Calculated properties

DFT-PBE run on ordered Mg0.5Zn0.5O [P-4m2], ε_biax = +1.5% in the (001) plane finished: static dielectric constant = 7.8
DFT-PBEsol run on gamma-P3N5 [Imm2], ε_biax = -1.2% in the (001) plane finished: static dielectric constant = 10.2 [lab value: P3N5 (amorphous): static permittivity = 4.4 (film, 298 K, plasma-deposited, independent of frequency)]
DFT-PBE run on WN2 [P6_3/mmc] finished: static dielectric constant = 14.2
DFT (r2SCAN) run on HfC [P63mc] (remark: doubtful) finished: static dielectric constant = 18.7